Q: What does r²SCAN give for Ag2Co (Fm-3m)?
A: The DOS near E_F (about ±0.2 eV) is 0.314 states/eV per atom, the ⟨v_F⟩ is 9.550 10⁵ m/s, the spin polarization ratio near the Fermi energy is -18.05 % and the highest spin magnetic moment among all atomic sites is 2.019 Bohr magnetons.

Q: What does PBEsol give for MoNb2TiN4 (P-3m1) (-1.5% biaxial strain in the (0001) plane)?
A: The DOS near E_F (about ±0.2 eV) is 0.371 states/eV per atom, the strain-induced change in total energy is 10.51 meV per atom and the direction-averaged in-plane stress σ_ip (positive for tension) is -10.94 GPa.

Q: What does PBEsol give for ordered Hf0.5Ti0.5Si2 (Amm2) (+1% uniaxial strain along [001])?
A: The DOS near E_F (about ±0.2 eV) is 0.223 states/eV per atom, the strain-induced change in total energy is 0.788 meV per atom and the σ_uniaxial (tensile > 0) is 1.628 GPa.

Task: estimate the PBEsol result for WMoCo6 (P-6m2) (+1.6% biaxial strain in the (11-20) plane).
Answer: DOS near E_F (about ±0.2 eV) 0.865 states/eV per atom, spin polarization ratio near the Fermi energy -4.13 % and highest spin magnetic moment among all atomic sites 0.327 Bohr magnetons

Q: What does r²SCAN give for TaTiBa2O6 (P4/mmm) (+1.12% shear strain between [100] and [001])?
A: The DOS near E_F (about ±0.2 eV) is 0.233 states/eV per atom, the strain-induced change in total energy is 0.551 meV per atom and the shear component of the stress tensor is 1.198 GPa.

Task: estimate the r²SCAN result for TaCs2Cl6 (Fm-3m).
Answer: DOS near E_F (about ±0.2 eV) 0.968 states/eV per atom, Voigt–Reuss–Hill shear modulus 6.42 GPa, Young's modulus (Voigt–Reuss–Hill average) 16.45 GPa, elastic stiffness constant C11 18.66 GPa, elastic stiffness constant C12 9.45 GPa and elastic stiffness constant C44 8.02 GPa

Task: estimate the r²SCAN result for hcp Cu (P63/mmc) (+2.4% biaxial strain in the (11-20) plane).
Answer: DOS near E_F (about ±0.2 eV) 0.312 states/eV per atom, ⟨v_F⟩ 10.12 10⁵ m/s and direction-averaged in-plane stress σ_ip (positive for tension) 5.456 GPa

Task: estimate the LDA result for SnCoCuAg (F-43m) (on the lattice of AgCuAuSn).
Answer: DOS near E_F (about ±0.2 eV) 0.812 states/eV per atom, ⟨v_F⟩ 3.911 10⁵ m/s, spin polarization ratio near the Fermi energy -36.79 % and highest spin magnetic moment among all atomic sites 0.759 Bohr magnetons